cubic Y2O3 (Ia-3), N–vacancy complex (N_O–V_Y), charge -1, spin 1/2, on the Y site with 6 O at a mean 2.28 Å, about C1 symmetry, nucleus: Y with 5 O at 2.21 to 2.34 Å and 1 N at 2.55 Å, 2.55 Å from the atom with the most spin
functional: r2SCAN on HSE06 geometries
remark: this charge is never the stable one; the isotropic part lacks core polarization
isotropic ⁸⁹Y hyperfine coupling a: 6.96 MHz
axial ⁸⁹Y hyperfine coupling b (A∥ = a + 2b): -0.45 MHz

wurtzite AlN (P63mc), Be on Al's site next to Y on Al's site, charge 0, spin 1/2, about C1 symmetry, nucleus: Y with 5 N at 2.13 to 2.87 Å, part of the defect, 2.19 Å from the atom with the most spin
functional: DD-PBE0 on HSE06 geometries
remark: the isotropic part lacks core polarization
isotropic ⁸⁹Y hyperfine coupling a: -39.8 MHz
axial ⁸⁹Y hyperfine coupling b (A∥ = a + 2b): -12.1 MHz

ordered Hf0.5Zr0.5O2 (Pc), Sr–Y complex (Sr_Hf–Y_Hf), polar orthorhombic phase, Hf and Zr in alternate (001) planes, charge 0, spin 1/2, about C1 symmetry, nucleus: Y with 8 O at 2.11 to 2.53 Å, part of the defect, 4.35 Å from the atom with the most spin
functional: PBEsol on HSE06 geometries
remark: a lower, rearranged state exists; the isotropic part lacks core polarization
isotropic ⁸⁹Y hyperfine coupling a: 0.13 MHz
axial ⁸⁹Y hyperfine coupling b (A∥ = a + 2b): -0.55 MHz

monoclinic HfO2, Nb–Y complex (Nb_Hf–Y_Hf), charge +1, spin 1/2, about C1 symmetry, nucleus: Y with 7 O at 2.16 to 2.37 Å, part of the defect, 2.37 Å from the atom with the most spin
functional: PBEsol on HSE06 geometries
remark: the isotropic part lacks core polarization
isotropic ⁸⁹Y hyperfine coupling a: 2.13 MHz
axial ⁸⁹Y hyperfine coupling b (A∥ = a + 2b): -0.04 MHz